{"formula": "η-Ta2N3", "sg": "Pnma", "case": "element: N", "xc": "r2SCAN meta-GGA", "average screening contribution to the N 1s shift [eV]": 0.06}